DFT results

a-InZnO (In:Zn = 2:1), In atom (bonded to 5 O; 3.91 Å from the defect) at two interstitial H from a split H2 (charge 0; as one H on metal and a hydroxyl; the metals nearest to either H are Zn at 1.7 Å, In at 2.1 Å, In at 2.6 Å, In at 2.8 Å and In at 2.9 Å); r2SCAN (remark: such values missed their lab check, which had only other elements; a learned potential made the glass; the sign means little, as η is near 1); indium-115 quadrupolar coupling C_Q: 172 MHz; quadrupolar asymmetry: 1
amorphous indium gallium zinc oxide with an atomic ratio of In:Ga:Zn = 4:1:1, In atom (neighbours O at 2.10, 2.13, 2.14 and 2.18 Å; H at 1.92 Å; nearest metal In at 3.16 Å; 1.92 Å from the defect) at an O vacancy holding one H (charge +1; as H on metal; the missing O was bonded to 3 In and 1 Zn; nearest metals In at 2.2 Å, In at 2.3 Å, Zn at 2.5 Å, In at 2.6 Å and Ga at 3.3 Å); r2SCAN (remark: such values missed their lab check, which had only other elements; a learned potential made the glass); indium-115 quadrupolar coupling C_Q: 291 MHz; quadrupolar asymmetry: 0.37
amorphous In-Ga-Zn oxide (In:Ga:Zn = 10:1:1), In atom (bonded to 6 O at 2.07 to 2.38 Å), defect-free, quenched sample 5; HSE06 on r²SCAN geometries (remark: such values missed their lab check, which had only other elements; a learned potential made the glass); indium-115 quadrupolar coupling C_Q: 142 MHz
a-InGaO (In:Ga = 2:1), In atom (bonded to 5 O; 3.99 Å from the defect) at interstitial H (charge +1; as a hydroxyl; nearest metals In at 2.3 Å, Ga at 2.4 Å, Ga at 2.7 Å, In at 3.0 Å and In at 3.2 Å); r2SCAN (remark: such values missed their lab check, which had only other elements; a learned potential made the glass); indium-115 quadrupolar coupling C_Q: -272 MHz; quadrupolar asymmetry: 0.59
amorphous indium gallium zinc oxide with an atomic ratio of In:Ga:Zn = 3:2:1, In atom (bonded to 6 O; 2.60 Å from the defect) at interstitial H (charge -1; as a hydroxyl; nearest metals In at 2.6 Å, Zn at 2.6 Å, In at 2.7 Å, Ga at 2.8 Å and Ga at 3.0 Å); LAK on r²SCAN geometries (remark: such values missed their lab check, which had only other elements; a learned potential made the glass; it may ionize in a larger cell; metals trap two of the electrons, and in HSE06 such forms are almost never as stable as charge +1); indium-115 quadrupolar coupling C_Q: 195 MHz
amorphous In-Zn oxide (In:Zn = 5:1), In atom (bonded to 6 O at 2.05 to 2.39 Å), defect-free, quenched sample 6; r2SCAN (remark: such values missed their lab check, which had only other elements; a learned potential made the glass); indium-115 quadrupolar coupling C_Q: -156 MHz; quadrupolar asymmetry: 0.11
a-InGaO (In:Ga = 3:1), In atom (bonded to 6 O at 2.15 to 2.26 Å), defect-free quenched configuration #5; HSE06 on r²SCAN geometries (remark: such values missed their lab check, which had only other elements; a learned potential made the glass); indium-115 quadrupolar coupling C_Q: 123 MHz
amorphous indium gallium zinc oxide with an atomic ratio of In:Ga:Zn = 5:1:6, In atom (neighbours O at 2.01, 2.06, 2.11 and 2.16 Å; nearest metal Zn at 2.92 Å; 2.59 Å from the defect) at an O vacancy (charge +2; the missing O was bonded to 2 In and 1 Ga; nearest metals Ga at 1.8 Å, In at 2.4 Å, In at 2.6 Å, Zn at 3.2 Å and In at 3.5 Å); r2SCAN (remark: such values missed their lab check, which had only other elements; a learned potential made the glass; the sign means little, as η is near 1); indium-115 quadrupolar coupling C_Q: -347 MHz; quadrupolar asymmetry: 0.93
amorphous indium gallium zinc oxide with an atomic ratio of In:Ga:Zn = 2:3:1, In atom (bonded to 5 O; 3.02 Å from the defect) at an O vacancy holding two H (charge +2; as one H on metal and a hydroxyl; the missing O was bonded to 2 In and 2 Ga; nearest metals Ga at 1.9 Å, Ga at 2.4 Å, In at 2.5 Å, In at 3.0 Å and In at 3.4 Å); LAK on r²SCAN geometries (remark: such values missed their lab check, which had only other elements; a learned potential made the glass); indium-115 quadrupolar coupling C_Q: 305 MHz
a-InGaZnO₄ (cooling rate 3 K/ps), In atom (bonded to 6 O; to 7 O without the defect; 3.25 Å from the defect) at an O vacancy (charge +2; the missing O was bonded to 2 In and 1 Ga; nearest metals Ga at 2.3 Å, In at 2.5 Å, Zn at 2.6 Å, In at 2.9 Å and Zn at 3.2 Å); HSE06 on r²SCAN geometries (remark: such values missed their lab check, which had only other elements; a learned potential made the glass; includes a lasting rearrangement of the glass); indium-115 quadrupolar coupling C_Q: -84 MHz
amorphous indium gallium zinc oxide with an atomic ratio of In:Ga:Zn = 3:1:1, In atom (bonded to 5 O; 3.17 Å from the defect) at interstitial H (charge -1; as H on metal; nearest metals In at 1.7 Å, Ga at 2.4 Å, Ga at 2.9 Å, In at 2.9 Å and In at 3.2 Å); HSE06 on r²SCAN geometries (remark: such values missed their lab check, which had only other elements; a learned potential made the glass; usually not the lowest form at this charge); indium-115 quadrupolar coupling C_Q: 176 MHz
a-InGaO (In:Ga = 1:2), In atom (bonded to 6 O; 3.39 Å from the defect) at an O vacancy holding one H (charge +1; as H on metal; the missing O was bonded to 1 In and 2 Ga; nearest metals Ga at 1.7 Å, In at 2.0 Å, Ga at 2.6 Å, Ga at 3.3 Å and In at 3.4 Å); HSE06 on r²SCAN geometries (remark: such values missed their lab check, which had only other elements; a learned potential made the glass); indium-115 quadrupolar coupling C_Q: 242 MHz
amorphous In-Ga-Zn oxide (In:Ga:Zn = 3:1:2), In atom (bonded to 5 O and 1 H; to 6 O without the defect; 2.18 Å from the defect) at interstitial H (charge -1; as H on metal; nearest metals Zn at 1.7 Å, In at 1.9 Å, In at 2.2 Å, In at 2.8 Å and In at 3.2 Å); HSE06 on r²SCAN geometries (remark: such values missed their lab check, which had only other elements; a learned potential made the glass; usually not the lowest form at this charge); indium-115 quadrupolar coupling C_Q: 306 MHz
amorphous indium gallium zinc oxide with an atomic ratio of In:Ga:Zn = 5:1:3, In atom (bonded to 5 O; 3.99 Å from the defect) (the lower in coupling of 2 such) at an O vacancy holding two H (charge 0; as two H on metals; the missing O was bonded to 2 In and 2 Zn; nearest metals In at 2.1 Å, Zn at 2.3 Å, In at 2.4 Å, Zn at 2.6 Å and Zn at 3.7 Å); LAK on r²SCAN geometries (remark: such values missed their lab check, which had only other elements; a learned potential made the glass); indium-115 quadrupolar coupling C_Q: -158 MHz
In₂O₃ with an amorphous structure, In atom (with a share of the trapped electrons; neighbours O at 2.09, 2.27, 2.30 and 2.61 Å; nearest metal In at 2.80 Å; 1.85 Å from the defect) at an O vacancy (charge 0; the missing O was bonded to 3 In; nearest metals In at 1.9 Å, In at 2.0 Å, In at 2.3 Å, In at 2.5 Å and In at 3.4 Å); HSE06 on r²SCAN geometries (remark: such values missed their lab check, which had only other elements; a learned potential made the glass; it may ionize in a larger cell; includes a lasting rearrangement of the glass); indium-115 quadrupolar coupling C_Q: -476 MHz; quadrupolar asymmetry: 0.27
a-InGaO (In:Ga = 1:5), In atom (bonded to 5 O at 2.03 to 2.28 Å), defect-free quenched configuration #7; HSE06 on r²SCAN geometries (remark: such values missed their lab check, which had only other elements; a learned potential made the glass; the sign means little, as η is near 1); indium-115 quadrupolar coupling C_Q: -312 MHz
amorphous In-Ga oxide (In:Ga = 1:1), In atom (bonded to 6 O; 3.16 Å from the defect) at interstitial H (charge +1; as a hydroxyl; nearest metals Ga at 2.5 Å, In at 2.7 Å, In at 2.7 Å, Ga at 2.8 Å and In at 3.1 Å); LAK on r²SCAN geometries (remark: such values missed their lab check, which had only other elements; a learned potential made the glass); indium-115 quadrupolar coupling C_Q: -140 MHz
a-InZnO (In:Zn = 1:2), In atom (neighbours O at 2.02, 2.06, 2.11, 2.25 and 2.27 Å; nearest metal Zn at 3.14 Å; 2.31 Å from the defect) at an O vacancy (charge +2; the missing O was bonded to 2 In and 2 Zn; nearest metals Zn at 1.7 Å, In at 2.2 Å, In at 2.3 Å, Zn at 2.9 Å and Zn at 3.2 Å); r2SCAN (remark: such values missed their lab check, which had only other elements; a learned potential made the glass); indium-115 quadrupolar coupling C_Q: 184 MHz; quadrupolar asymmetry: 0.31
a-InZnO (In:Zn = 1:1), In atom (bonded to 5 O at 2.10 to 2.22 Å) (the higher in coupling of 2 such), defect-free quenched configuration #7; r2SCAN (remark: such values missed their lab check, which had only other elements; a learned potential made the glass); indium-115 quadrupolar coupling C_Q: 228 MHz; quadrupolar asymmetry: 0.50